First-principles data

compound & space group & system & theory & result \\
\hline
cubic NaSrIn$_{3}$P$_{4}$ & P-43m & neutral In vacancy (V$_{In}$), 36-atom simulation cell & DFT-PBE & computed electronic gap between occupied and empty levels 0.000 eV \\
PdSeS & Pca21 & - & DFT-PBEsol & formation energy -0.3 eV/atom \\
wurtzite SiC(10-10) surface & - & H-terminated 13.3 Å slab & HSE06@PBE & conduction band minimum below the vacuum level 2.0 eV \\
Ga4AlAs5 & I-4 & (100) surface, 18.0 Å film & DFT-PBEsol & ionization potential (IP) 5.0 eV \\